## TiRh₂Al₃ (P4/mmm, tetragonal)
PET-OMat-S (machine-learned potential) results
remark: without LO-TO splitting
highest zone-center phonon frequency: 367 cm-1

## SrCa2Bi2 (P-3m1)
EV93 results
theoretical band gap: 1.31 eV

## nickel diselenide (P3̄m1, trigonal)
rVV10 results
remark: without LO-TO splitting
highest zone-center phonon frequency: 246 cm-1

## BaPdSn2 (R-3m)
DFT (PBEsol) results
elastic Debye temperature: 213.3 K

## CaTiCu₂Ge (I4̄m2, tetragonal)
optB88-vdW results
volume: 18.1 Å³/atom

## H₂Mg₂O₃ (P3̄m1, trigonal)
r2SCAN+D3(BJ) results
volume: 8.3 Å³/atom

## LiCo2GaS4 (I-42m)
DFT (PBEsol) results
elastic Debye temperature: 336.2 K

## GaInPSb (I212121)
DFT (PBEsol) results
formation energy: -0.14 eV/atom